DFT results

r²SCAN run on Cs2Th(PO4)2 [I41/amd, No. 141] finished: average Bader charge of Cs = 0.90 e, average Bader charge of Th = 2.93 e, average Bader charge of P = 3.87 e, average Bader charge of O = -1.56 e
r²SCAN run on Ca3Cu4Zn2 [C2/m, No. 12] finished: average Bader charge of Ca = 1.34 e, average Bader charge of Cu = -0.77 e, average Bader charge of Zn = -0.47 e
r²SCAN run on AgAu7Zn2 [I4/mmm, No. 139] finished: average Bader charge of Ag = 0.29 e, average Bader charge of Au = -0.23 e, average Bader charge of Zn = 0.66 e
r²SCAN run on Ta2O5 [C2] finished: average Bader charge of Ta = 2.94 e, average Bader charge of O = -1.18 e
r²SCAN run on Sr2Pd21As6 [Fm-3m, No. 225] finished: average Bader charge of Sr = 1.39 e, average Bader charge of Pd = -0.18 e, average Bader charge of As = 0.16 e
r²SCAN run on Sc4CoAl [F-43m] finished: average Bader charge of Sc = 1.16 e, average Bader charge of Co = -2.73 e, average Bader charge of Al = -1.69 e
r2SCAN+rVV10 run on ScGeTe3 [P21/m, No. 11] finished: average Bader charge of Sc = 1.66 e, average Bader charge of Ge = 0.47 e, average Bader charge of Te = -0.71 e
r2SCAN+rVV10 run on Li2CaRuCl8 [P-1, No. 2] finished: average Bader charge of Li = 0.90 e, average Bader charge of Ca = 1.61 e, average Bader charge of Ru = 1.42 e, average Bader charge of Cl = -0.60 e
r2SCAN+rVV10 run on Rb3Ce2MgSe6 [C2/m, No. 12] finished: average Bader charge of Rb = 0.78 e, average Bader charge of Ce = 1.87 e, average Bader charge of Mg = 1.69 e, average Bader charge of Se = -1.30 e
r²SCAN run on InHf3F15 [R-3c, No. 167] finished: average Bader charge of In = 2.26 e, average Bader charge of Hf = 2.98 e, average Bader charge of F = -0.75 e
r2SCAN+U run on CsWH2F8 [P-1, No. 2] finished: average Bader charge of Cs = 0.96 e, average Bader charge of W = 3.20 e, average Bader charge of H = 0.76 e, average Bader charge of F = -0.71 e
r²SCAN run on Ag3Ga4 [P-1, No. 2] finished: average Bader charge of Ag = -0.19 e, average Bader charge of Ga = 0.15 e
r²SCAN run on Zn2GaAl [P4/mmm, No. 123] finished: average Bader charge of Zn = -0.16 e, average Bader charge of Ga = -0.45 e, average Bader charge of Al = 0.76 e
r²SCAN run on LiEu2(CN2)I3 [Fd-3m, No. 227] finished: average Bader charge of Li = 0.90 e, average Bader charge of Eu = 1.56 e, average Bader charge of C = 1.73 e, average Bader charge of N = -1.65 e, average Bader charge of I = -0.81 e
r²SCAN run on DyMn4Al8 [I4/mmm] finished: average Bader charge of Dy = 1.44 e, average Bader charge of Mn = -1.19 e, average Bader charge of Al = 0.42 e
r²SCAN run on KLiNd2Mo4O16 [C2/c, No. 15] finished: average Bader charge of K = 0.90 e, average Bader charge of Li = 0.92 e, average Bader charge of Nd = 2.32 e, average Bader charge of Mo = 2.75 e, average Bader charge of O = -1.09 e
r²SCAN run on LaAgSi [Immm, No. 71] finished: average Bader charge of La = 1.57 e, average Bader charge of Ag = -0.73 e, average Bader charge of Si = -0.84 e
r2SCAN+rVV10 run on La6GeAs2S3 [C2/m, No. 12] finished: average Bader charge of La = 1.63 e, average Bader charge of Ge = -1.85 e, average Bader charge of As = -1.74 e, average Bader charge of S = -1.48 e
r²SCAN run on Am2CrGa6 [Fm-3m] finished: average Bader charge of Am = 1.19 e, average Bader charge of Cr = 0.53 e, average Bader charge of Ga = -0.49 e
r²SCAN run on HfZr2Sn4Sb2 [C2, No. 5] finished: average Bader charge of Hf = 1.27 e, average Bader charge of Zr = 1.28 e, average Bader charge of Sn = -0.54 e, average Bader charge of Sb = -0.84 e
r2SCAN+rVV10 run on C18H14FNO4 [P21] finished: average Bader charge of C = 0.31 e, average Bader charge of H = 0.08 e, average Bader charge of O = -1.17 e, average Bader charge of N = -1.28 e, average Bader charge of F = -0.70 e
r²SCAN run on Ca3Pd2As3 [Cmcm] finished: average Bader charge of Ca = 1.43 e, average Bader charge of Pd = -0.71 e, average Bader charge of As = -0.95 e
r2SCAN+rVV10 run on Fr2NaInCl6 [Fm-3m, No. 225] finished: average Bader charge of Fr = 0.89 e, average Bader charge of Na = 0.89 e, average Bader charge of In = 1.76 e, average Bader charge of Cl = -0.74 e
r2SCAN+U run on Rb2TlNp2O7 [P-1, No. 2] finished: average Bader charge of Rb = 0.86 e, average Bader charge of Tl = 0.76 e, average Bader charge of Np = 2.75 e, average Bader charge of O = -1.14 e